transition-state theory on HSE06-D3(BJ)//r2SCAN+rVV10 run on methylated a-SiO2 representing SiOCH, with surface densities of 2.8 nm⁻² for Si-CH3 and 1.4 nm⁻² for OH, reaction C-H* + RuO4 → C-(RuO4·H)* at a full inhibitor layer of bis(dimethylamino)dimethylsilane (bound by SiMe2(NMe2)2 + H* → SiC4H12N* + C2H7N; 0.7 per nm²), 1.45 nm² cell, gas at 10 Pa (remark: not checked against measurements; one patch of a glass that a learned potential made; the slab may have a lower form; with estimated vibrations) finished: base-10 logarithm of the per-site net rate in s⁻¹ at 150 °C, assuming no competing reactions = -8.4, base-10 logarithm of the per-site net rate in s⁻¹ at 250 °C, assuming no competing reactions = -6.8, base-10 logarithm of the per-site net rate in s⁻¹ at 350 °C, assuming no competing reactions = -5.7